[PBE] Hf1 O4 V1 (space group Cmmm), Ta_Hf center, 1/4 substitution (remark: doubtful): density of states N(E) averaged over approximately EF ± 0.4 eV = 0.451 states/eV per atom, spin polarization ratio near the Fermi energy = 99.84 %
[r2SCAN] Mo1 Nb1 S2 Se2 (space group P-6m2) (remark: doubtful): density of states N(E) averaged over approximately EF ± 0.4 eV = 0.415 states/eV per atom
[rVV10] Mo1 N4 W3 (space group Pmn2_1): density of states N(E) averaged over approximately EF ± 0.4 eV = 0.508 states/eV per atom
[LDA] Mn (space group Fm-3m) (remark: doubtful): density of states N(E) averaged over approximately EF ± 0.4 eV = 1.416 states/eV per atom, polycrystalline shear modulus in the Voigt-Reuss-Hill approximation = 145.4 GPa, Young's modulus (Voigt–Reuss–Hill average) = 380.8 GPa, elastic modulus C11 = 459.8 GPa, elastic modulus C12 = 268.7 GPa, elastic modulus C44 = 192.7 GPa [expt.: Mn (complex cubic, I-43m): Young's modulus = 191 GPa (polycrystal); Mn (α, complex cubic, I-43m): shear modulus = 77.6 GPa]
[PBEsol] Li7 Sn2 (space group Cmmm), Cd_Sn center (next to 14 Li), 1/8 substitution: density of states N(E) averaged over approximately EF ± 0.4 eV = 0.245 states/eV per atom
[LDA] TaSe2, sheet (remark: doubtful): density of states N(E) averaged over approximately EF ± 0.4 eV = 0.644 states/eV per atom
[PW91] hexagonal YSi2: density of states N(E) averaged over approximately EF ± 0.4 eV = 0.522 states/eV per atom
[TPSS] η-AuSn4 (space group Ccce): density of states N(E) averaged over approximately EF ± 0.4 eV = 0.429 states/eV per atom